Task: estimate the r2SCAN result for the (100) surface of HfAuAg (P4/nmm) (5.1 Å film).
Answer: surface energy γ 1.71 J m⁻²

Q: What does HSE06 give for the (111) intermetallic Y2FeGa6 surface (Fm-3m) (9.9 Å thin film)?
A: The mean density of states in a window of roughly ±0.2 eV centred on EF is 0.340 states/eV per atom and the highest spin moment of any atom is 2.827 μ_B.

Q: What does PET-OMat-S (machine-learned potential) give for the (100) Al4InAs3Sb2 surface (C2) (9.4 Å thin film)?
A: The surface energy γ is 0.96 J m⁻².

Task: estimate the r2SCAN+rVV10 result for a neutral tungsten antisite on the molybdenum site in tungsten molybdenum aluminum nitride (W2MoAl3N6) (P3m1) (48-site supercell, all Δμ = 0 relative to the elemental phases) (remark: doubtful: the cells may differ in a second way, such as a distortion that only some of them made, so their differences needn't come from the stated change).
Answer: formation enthalpy -0.01 eV

Q: What does HSE06 give for a (001) film of indium selenide (InSe) (approx. thickness 9 Å, Ga instead of the outermost In)?
A: The calculated band-gap energy is 0.00 eV.

Q: What does PBEsol give for iridium rhodium sulfide (Ir2RhS8) (P-1)?
A: The V/N is 16.2 Å³ per atom.

Task: estimate the MACE-MPA-0 (machine-learned potential) result for a neutral nitrogen vacancy (site 6 of 8) in SnGe2Si3N8 (Pm) (28-site supercell, all Δμ = 0 relative to the elemental phases).
Answer: formation enthalpy 2.62 eV

Q: What does r2SCAN give for SiGe (Cm)?
A: The unit-cell edge length a is 13.01 Å, the b lattice parameter is 3.926 Å, the c-axis lattice parameter is 5.544 Å, the calculated density is 3.917 g/cm^3, the nearest-neighbor distance averaged over all atoms is 2.379 Å and the conventional unit-cell parameter β is 115.2 deg.

Q: What does SevenNet-0 (machine-learned potential) give for a neutral Ni vacancy in NiAgIn4 (P4/mmm) (24-atom cell, from the pure elements)?
A: The formation enthalpy is 0.57 eV.

Task: estimate the r2SCAN+SOC result for a gold-for-germanium substitution in niobium germanide (NbGe2) (P3_212) (site fraction 1/18).
Answer: mean density of states in a window of roughly ±0.4 eV centred on EF 0.323 states/eV per atom

Q: What does rMS-RPBEl give for a sheet of Ti2STe3 (Pm) (1 layer thick)?
A: The mean density of states in a window of roughly ±0.2 eV centred on EF is 0.329 states/eV per atom.

Q: What does PBEsol give for the (11-20) intermetallic CoCu2Al4 surface (R-3m) (5.5 Å thin film)?
A: The mean density of states in a window of roughly ±0.2 eV centred on EF is 0.520 states/eV per atom and the highest spin moment of any atom is 1.070 μ_B.

Q: What does PBEsol give for the (11-20) surface plane of chromium titanium zirconium nitride (CrTi2ZrN4) (R3m) (7.6 Å thin film)?
A: The magnetic moment per atom is 0.29 μ_B/atom.

Task: estimate the r2SCAN result for a silicon-for-gallium substitution (14-fold site) in intermetallic Ru3PtGa4 (R-3m) (site fraction 1/16).
Answer: substitutional energy -0.53 eV

Task: estimate the optB86b-vdW result for an aluminum-for-manganese substitution in Heusler Co2MnGe (site fraction 1/8) (remark: doubtful: it includes the strain energy of another functional's geometry).
Answer: substitutional energy -0.48 eV

Task: estimate the rev-vdW-DF2 result for a sheet of CdGeBr4 (C2/m) (number of layers: 2).
Answer: cleavage energy Ecl 0.20 J m⁻²